First-principles data

HISS gives CsF6Re(11-20) (R-3) (4.0 Å film) a maximum site-projected spin moment of 1.163 μ_B. r2SCAN+SOC predicts that ZrNb2Si2C5 (P3m1) has a density of states within about 0.4 eV of the Fermi energy of 0.271 states/eV per atom. MS-PBEl predicts that a neutral Cu-on-Sc antisite defect in AlCu4Sc (F-43m) (24-atom cell, from the pure elements) (remark: doubtful: it includes the strain energy of another functional's geometry) has a formation energy E_f of 1.86 eV. rev-vdW-DF2 predicts that a freestanding sheet of S2Sb2Te (R-3m) (1 layer) has a cleaving energy of 0.33 J m-2. HSE12 gives the (10-10) surface of Pb2Sn2SeTe3 (R-3m) (3.8 Å film) a computed lowest direct bandgap of 0.462 eV. DFT-LDA predicts that Mg replacing Ca (site 1 of 2) in Al3Ca2Si4 (P21) (1 in 8) (remark: doubtful: it includes the strain energy of another functional's geometry) has a substitution energy of 1.51 eV. GGA-PBEsol gives Ga substituting for In (4-fold site) in MgMnIn4S8 (R3m) (1 in 8) (remark: not the ground state) an a of 7.568 angstrom, a lattice constant c of 18.24 angstrom, a mean dopant–neighbour distance over the 4 closest atoms of 2.365 angstrom and a per-atom volume change ΔV/V_0 of -1.781 %. r2SCAN+rVV10 predicts that Te substituting for As (6-fold site) in As2Se3 (C2/m) (1 in 12) has an a of 13.69 angstrom, a b-axis length of 3.818 angstrom, a lattice constant c of 9.557 angstrom, a mean dopant–neighbour distance over the 6 closest atoms of 2.802 angstrom and a per-atom volume change ΔV/V_0 of 2.821 %. r2SCAN+D3(BJ)-ATM+SOC gives Au4Cu2Sr3(110) (C2/m) (8.3 Å film) a surface energy of 0.98 J m-2. vdW-DF3-opt2 gives Cu3Au2Sn (C2) an average volume per atom of 15.4 Å³ per atom. DFT-LDA gives B8Fe15Pd (Imm2) a density of states within about 0.4 eV of the Fermi energy of 0.942 states/eV per atom, a spin polarization around the Fermi energy of -12.13 % and a maximum site-projected spin moment of 1.906 μ_B. WC gives In replacing Hg in Cu2HgSSnTe3 (Cm) (1 in 4) a density of states within about 0.4 eV of the Fermi energy of 0.208 states/eV per atom. TASK predicts that AuCu2Zn(110) (Pmm2) (10.8 Å film) has a density of states within about 0.2 eV of the Fermi energy of 0.304 states/eV per atom. DFT-LDA predicts that a neutral Sr-on-La antisite defect (next to 1 La, 12 Rh and 3 Sr) in La3Rh8Sr (R3m) (36-atom cell, from the pure elements) (remark: doubtful: it includes the strain energy of another functional's geometry) has a formation energy E_f of 1.17 eV. HSE06+D3 predicts that Cd2Cl6Mg (C2/m) has a computed band gap of 5.22 eV. HSE gives CaLaSe2(001) (I41/amd) (17.8 Å film) (remark: doubtful: the k-mesh, or the interpolation on it, may be too coarse) a density of states within about 0.2 eV of the Fermi energy of 0.264 states/eV per atom.